the monoclinic Cs2Tl3Cl5(010) surface (C2/m) (6.8 Å slab) was studied in r2SCAN, where its surface energy equals 0.19 J/m².
the tetragonal PtCu2(101) surface (I4_1/amd) (10.9 Å slab) was studied in r2SCAN+SOC (remark: doubtful: it includes the strain energy of another functional's geometry), where its surface energy equals 2.11 J/m².
Within PBEsol, the trigonal Sr2NiCu3Si2(11-20) surface (P3m1) (4.1 Å slab) is found to have a surface energy of 1.19 J/m².
the tetragonal ordered MgS0.5Se0.5(110) surface (I-42d) (12.3 Å slab) was studied in PET-MAD-S 1.6 (machine-learned potential), where its surface energy equals 0.61 J/m².
the hexagonal Ca3Mg3In2Ga(10-10) surface (P-62m) (13.7 Å slab) was studied in HSE12 (remark: doubtful: it includes the strain energy of another functional's geometry), where its surface energy equals 0.87 J/m².
Within PBEsol, the hexagonal Y3CuAl5(10-10) surface (P-62m) (6.0 Å slab) is found to have a surface energy of 1.49 J/m².
Within PET-OMAD-S (machine-learned potential), the tetragonal ordered In0.5Al0.5Bi(110) surface (I-42d) (4.6 Å slab) is found to have a surface energy of 0.35 J/m².
the antipolar orthorhombic ZrO2(010) surface (15.1 Å slab) was studied in rigid-ion Morse (force field), where its surface energy equals 2.87 J/m². Measurements on ZrO2 (monoclinic, P21/c) find a mean surface energy of 2.9 J/m² (surface enthalpy, hydrated surface, averaged over facets, calorimetry on nanoparticles).
Within PBEsol, the (100) surface of AgZnGa (I4mm) (12.1 Å film) is found to have a surface energy of 0.92 J/m².
the tetragonal RhCu4Zn5(110) surface (P4/mmm) (8.3 Å slab) was studied in rev-vdW-DF2 (remark: doubtful: it includes the strain energy of another functional's geometry), where its surface energy equals 1.38 J/m².
Within r2SCAN, the orthorhombic Au4ZnGe(010) surface (Fddd) (6.7 Å slab) (remark: doubtful: it includes the strain energy of another functional's geometry) is found to have a surface energy of 0.82 J/m².
Within PBEsol, the (100) surface of MgCoGe (P4/nmm) (5.8 Å film) is found to have a surface energy of 1.51 J/m².
Within PBEsol, the (010) surface of WMoGeSi3 (Cmcm) (4.0 Å film) is found to have a surface energy of 2.28 J/m².
the tetragonal Sc5IrIn4(110) surface (P4/mmm) (6.7 Å slab) was studied in PBEsol, where its surface energy equals 1.23 J/m².
Within PET-MAD-S 1.6 (machine-learned potential), the (110) surface of In3Ga2Te5 (I4/mmm) (12.1 Å film) is found to have a surface energy of 0.20 J/m².
Within PET-OMAD-S (machine-learned potential), the tetragonal RuRh2Pt(100) surface (I-4m2) (5.7 Å slab) is found to have a surface energy of 2.66 J/m².
the tetragonal Mg2Pt4Pd2B(101) surface (I4/mmm) (9.3 Å slab) was studied in PET-OMAD-S (machine-learned potential), where its surface energy equals 1.59 J/m².
Within AM05, the tetragonal CaAu2GaAl(100) surface (I-4m2) (4.1 Å slab) (remark: doubtful: it includes the strain energy of another functional's geometry) is found to have a surface energy of 1.19 J/m².
Within PBEsol, the (010) surface of Ag2AsSe3 (Imm2) (18.0 Å film) is found to have a surface energy of 0.25 J/m².
the tetragonal AlSnS2(100) surface (I4/mcm) (15.6 Å slab) was studied in LDA, where its surface energy equals 0.25 J/m².
Within r2SCAN, the orthorhombic Sr3SeTe2(001) surface (Immm) (13.8 Å slab) is found to have a surface energy of 0.61 J/m².
The (11-20) surface of Pb3Sn2Se2Te3 (R3m) (4.4 Å film) was studied in r2SCAN, where its surface energy equals 0.19 J/m².
the α-UO3(10-10) surface (P-3m1) (16.3 Å slab) was studied in SevenNet-0 (machine-learned potential), where its surface energy equals 0.43 J/m².
Within PBEsol, the monoclinic ScBi2S4Cl(010) surface (C2/m) (5.9 Å slab) is found to have a surface energy of 0.84 J/m².